DFT results

compound; case; theory; remark; nickel-61 quadrupolar coupling constant CQ [MHz]
sapphire (Al₂O₃); interstitial nickel atom (Niᵢ), charge +2, spin 1, about S6 symmetry, nucleus: Ni with 6 O at 1.97 Å and 2 Al at 2.24 Å, part of the defect and with the most spin; HSE06; not checked against measurements; -0.46
zircon-type HfSiO₄; nickel dopant on a hafnium site (Ni(Hf)), charge -1, spin 3/2, about Cs symmetry, nucleus: Ni with 6 O at 1.99 to 2.13 Å, part of the defect and with the most spin; r2SCAN on HSE06 geometries; not checked against measurements; -60.0